crystal	space group	system	theory	result
WPt2Cu	P4/mmm	neutral O interstitial, 32-atom cell	r2SCAN	largest displacement of a host atom 0.231 angstrom
PdAg3	P63/mmc	-	AM05	density of states N(E) averaged over approximately E_F ± 0.4 eV 0.286 states/eV per atom
HgZnO₂	R3̄m	-	HSE06	theoretical minimum direct energy gap 2.477 eV
La₂PtSi₂ (010)	C2/m	8.6 Å film	TM	work function 3.3 eV